formula; symmetry; system; method; remark; result
Pca2_1 HfO2 (001) slab in vacuum (2 cation layers); -; polar axis ∥ c, 1×2 cell (52 Å²), 1 O²⁻ per cell adsorbed on the (+) face and as many removed from the (−) face, signs from as-cut P; LDA on r²SCAN+rVV10 geometries; "not checked against measurements; the film left that phase as it relaxed, and what it became depends on the search"; "surface excess energy per unit area relative to the parent crystal, averaged over both sides 1.581 J m-2; ΔE_tot w.r.t. the bulk P21/c phase 1341.2 meV per cation; ΔE_vac (P+ surface minus P− surface) 0.00 eV"
the aqueous cleavage of the Si-O bond of Si(CH3)3-OH (a cluster model of a low-k organosilicate) by H3PO4; -; 3 further explicit waters, etchant at 1 mol/L, direct path with no adduct; ωB97M-V/SMD//B3LYP-D4; "this method missed its lab check; a structure keeps a stray imaginary mode"; electronic energy of the transition state relative to the separated reactants (Si-O forms and Si-O breaks) 33.8 kJ/mol
unsupported 2-cation-layer ZrO2 (100) slab cleaved from the antipolar Pbca phase; -; 10.1 x 5.3 x 5.1 Å reference cell for hkl, uncovered surfaces; PBEsol on r²SCAN+rVV10 geometries; not checked against measurements; "surface energy γ (mean of both faces) 1.6 J m-2; ΔE_tot w.r.t. the bulk P21/c phase 1351.5 meV per cation; E_rel of the parent crystal (reference: bulk monoclinic P21/c) 41.0 meV per cation; magnitude of the vacuum potential step across the slab 0.00 eV"
amorphous InGaZnO4 of low density (5.24 g/cm³); -; "O atom (bonded to 3 In; to 4 In without the defect; 3.53 Å from the defect) at interstitial H (charge -1; as a hydroxyl; nearest metals Zn at 2.4 Å, Zn at 2.4 Å, Ga at 2.6 Å, In at 2.9 Å and In at 3.5 Å)"; HSE06 on r²SCAN geometries; "such values missed their lab check; a learned potential made the glass; it may ionize in a larger cell; metals trap two of the electrons, and in HSE06 such forms are almost never as stable as charge +1"; oxygen-17 quadrupolar coupling C_Q 2.04 MHz
H-terminated Si(100)-(2×1) (one H per dimer atom); -; etch step (*Si)2(*SiH)Si(OH) + HF(g) → (*Si)(*SiH)SiF(OH) + *SiH (HF breaking the Si-Si back bond), 1.18 nm² surface cell; r²SCAN+rVV10; -; "ZPE correction to the activation energy from the adsorbed state -0.13 eV; ZPE correction to ETS (referenced to the separated reactants) -0.05 eV; zero-point energy correction to the adsorption energy prior to reaction 0.09 eV; zero-point term in the energy of reaction, referenced to the separated reactants 0.03 eV"
gas-phase dissociative electron attachment e⁻ + BuPO3H2 → CH3CHCH2CH2P(O)(OH)2⁻ (rearranged) + H; -; parent molecule: butylphosphonic acid; PBE0-D3(BJ)//ωB97X-D3(BJ); not checked against measurements; thermochemical threshold at 0 K 0.83 eV
HCl adsorbed on the Si-terminated C54 TiSi2(111) surface; -; -; rev-vdW-DF2; this method missed its lab check; ΔE_ads (negative for stable adsorption) -0.23 eV
Rh(C2H4)2Cp adsorbed on Al/Rh-terminated RhAl(110); -; -; detailed balance with unit sticking on r²SCAN+rVV10//rev-vdW-DF2; the same calculation in rev-vdW-DF2 missed its lab check on binding energies; "log10 of the thermal desorption rate constant k_des in s⁻¹ at 200 °C 7.8; log10 of the thermal desorption rate constant k_des in s⁻¹ at 300 °C 9.4; log10 of the thermal desorption rate constant k_des in s⁻¹ at 400 °C 10.4"
amorphous In-Ga-Zn oxide (In:Ga:Zn = 1:1:4); -; "O atom (bonded to 2 In and 1 Zn; 3.90 Å from the defect) at an O vacancy holding two H (charge +2; as one H on metal and a hydroxyl; the missing O was bonded to 1 In and 3 Zn; nearest metals Zn at 1.9 Å, Zn at 2.0 Å, Zn at 2.4 Å, In at 2.6 Å and Ga at 3.1 Å)"; r2SCAN; "not checked against measurements; a learned potential made the glass; without the cell's charged background, about 0.2 eV higher per unit of positive charge; with the core hole its sign may differ"; "initial-state contribution to the O 1s binding energy shift from the average over O atoms in the defect-free film -0.30 eV; initial-state O 1s core-level binding energy shift relative to the same atom in the defect-free structure -0.12 eV"
gas-phase dissociative electron attachment e⁻ + Hf(MeCp)2Me(OMe) → Hf(MeCp)Me(OMe) + MeCp⁻; -; -; PBE0-D3(BJ)//ωB97X-D3(BJ); not checked against measurements; thermochemical threshold at 0 K 2.39 eV
amorphous InZnO_x (In/Zn = 2/1); -; "Zn atom (bonded to 4 O; 3.42 Å from the defect) at an O vacancy holding one H (charge +1; as H on metal; the missing O was bonded to 2 In and 2 Zn; nearest metals In at 2.1 Å, Zn at 2.2 Å, Zn at 2.6 Å, In at 2.6 Å and Zn at 3.3 Å)"; HSE06 on r²SCAN geometries; "such values missed their lab check; a learned potential made the glass"; ⁶⁷Zn C_Q 32.2 MHz
C; Fd-3m; interstitial C next to interstitial C, charge -1, spin 1/2, about C1 symmetry, nucleus: C with 3 C at 1.49 to 1.54 Å, with the most spin; PBEsol on HSE06 geometries; -; "isotropic HFCC for ¹³C 188 MHz; b(¹³C) (where A∥ = a + 2b) 29.2 MHz; local spin population from Voronoi analysis 0.274 electrons"
gaseous OsMe3; -; name: trimethylosmium; ωB97M-V//ωB97X-D3(BJ); -; "osmium 5d content of the orbital vacated by vertical electron removal 90 %; hydrogen 1s content of the orbital vacated by vertical electron removal 8 %; r.m.s. radius of the orbital that loses an electron on vertical ionisation 1.4 Å"
gas-phase dissociation ZrMeCl2⁻ → ZrMeCl + Cl⁻; -; -; ωB97M-V//ωB97X-D3(BJ); "not checked against measurements; a ground state's spin is unsure"; D(0 K) 2.91 eV
amorphous SiO2 with a methylated surface, used as a model of SiOCH, having 2.8 Si-CH3 and 1.4 OH per square nanometer; -; inhibitor layer of phenol (bound by phenol → C6H5O* + H*, opening a bond of the surface), 1.45 nm² supercell; rev-vdW-DF2//r²SCAN+rVV10; "r2SCAN+rVV10 missed its lab check on layers' densities and losses; one patch of a glass that a learned potential made; the slab may have a lower form; this layer may not form"; "ΔE_rxn per added molecule, 0 → 0.7 nm⁻² -0.87 eV; ΔE_rxn per added molecule, 0.7 → 1.4 nm⁻² -0.72 eV; ΔE_rxn per added molecule, 1.4 → 2.1 nm⁻² -1.01 eV; ΔE_rxn per added molecule, 2.1 → 2.8 nm⁻² -0.41 eV; ΔE_rxn per added molecule, 2.8 → 3.4 nm⁻² -0.75 eV"
ZnO (P63mc) with Ge on 2.08% of the Zn sites (8.8×10²⁰ cm⁻³); -; periodic array of neutral dopants, at the undoped r2SCAN lattice, no spin-orbit coupling; HSE06 on r²SCAN geometries; "not checked against measurements; the Fermi level is uncertain"; Fermi level position with respect to the conduction band edge (EF − Ec) 1.512 eV